r²SCAN+rVV10 run on ZrCp(NMe2)3 adsorbed on α-cristobalite SiO2(101) with 4.9 F per nm², coverage 0.61 per nm², reacted: split into ZrC9H17N2F (with F from the surface, unbound) and C2H6N (on Si), 1 Zr-N bond opened (remark: not checked against measurements; other products may be lower) finished: adsorption energy with surface reaction, referenced to the gas-phase molecule (exothermic negative) = -1.40 eV
DD-PBE0 on HSE06 geometries run on corundum (Al2O3), O_i–La_Al complex, charge -1, spin 1/2, about C1 symmetry, nucleus: Al with 6 O at 1.80 to 2.05 Å, 2.41 Å from the atom with the most spin (remark: this charge is never the stable one) finished: ²⁷Al nuclear quadrupole coupling constant (NQCC) = -6.65 MHz, net unpaired spin inside the atomic Voronoi polyhedron = -0.007 electrons